Calculated properties

[r²SCAN ΔSCF on r²SCAN+rVV10 geometries] bare NiSi(010), in the setting Pnma, whose b is the shortest axis, surface Ni atom (bonded to 4 Si, and to O of the adsorbate; level with the adsorbate-free surface's top heavy atom) beside reacted O3 (split into O (on Si) and 2 × O (on Ni and Si)), coverage 0.89 per nm² (remark: its lab check passed, but had no case like this; the thin slab distorts; the surface is metastable, as it has a lower form; other products may be lower): binding energy offset of the nickel 2p3/2 photoemission peak from the substrate's own peak = -1.21 eV, initial-state contribution to the substrate-referenced nickel 2p3/2 binding-energy shift = -1.11 eV, screening component of the substrate-referenced nickel 2p3/2 binding-energy shift = -0.10 eV